Cl-for-Ru substitution at the Σ7 (321)[-111] STGB of CsCl-type RuAl, one solute atom per 1.00 nm² | RPBE (remark: not checked against measurements) | segregation energy from a substitutional site in bulk RuAl (negative if bound) (most stable site): -1.56 eV